DFT results

We ran DFT (PBEsol) on the P_{Se} defect (next to 2 Sc and 4 Y) in YScSe2 in P4/mmm (1 in 16) and found that its substitution energy is -0.24 eV.